## WTaN2 (11-20) [No. 156], slab thickness = 9.1 Å
DFT-r2SCAN results
work function: 4.2 eV

## Ti2ZrC3 [No. 71]
DFT-PBE results
volume: 11 Å³ per atom

## Zn4BeSeTe4 [No. 8], Sb_Zn center (site 4 of 4), sublattice concentration 1/12
DFT (LDA) results
remark: doubtful: the moment doesn't fit the electron count, so bands are partly filled on this k-mesh
net spin moment of the cell: 0.501 μB
largest spin moment on one atom: 0.097 μB

## hexagonal TaSi2 (0001), slab thickness = 4.4 Å
PET-OMat-S (machine-learned potential) results
surface energy: 2.0 J/m²

## PtHfS4, free-standing 2D crystal
DFT (LDA) results
ionization energy: 6.3 eV

## Os3Ru [No. 44]
DFT-PBE results
density: 19.71 g/cm³
mean distance to the nearest neighbour: 2.678 Å
lattice constant a: 2.746 Å
lattice constant b: 8.665 Å
lattice constant c: 4.757 Å
mean distance from Os to its 12 nearest neighbours: 2.715 Å

## Li2TaNbO6 [R-3], (11-20) surface, 7.8 Å film
DFT-PBEsol results
electron affinity: 4.2 eV

## LiYCu4 [F-43m], neutral O interstitial, 24-atom cell
DFT (LDA) results
density of states within about 0.4 eV of the Fermi level: 0.431 states/eV per atom

## HfSnS4 [C2/m], sheet, 1 layer
PBE+D3(BJ) results
mean distance to the nearest neighbour: 2.554 Å
height between the outermost atoms: 2.944 Å
lattice constant a: 3.630 Å
lattice constant b: 6.365 Å

## SnGeS4 [No. 10], free-standing 2D crystal, 1 ML
HSE06@PBE results
calculated smallest direct gap: 1.893 eV

## TiZr2N3 [No. 10], neutral V_Zr center (site 3 of 3), 24-atom host supercell, chemical potentials taken from the elemental phases
DFT-PBEsol results
formation energy: 4.2 eV

## Mg2ZnO3 [P-3m1], neutral O vacancy (next to 3 Mg and 3 Zn), 24-atom cell, from the pure elements
r²SCAN+D3(BJ)-ATM results
formation energy: 5.9 eV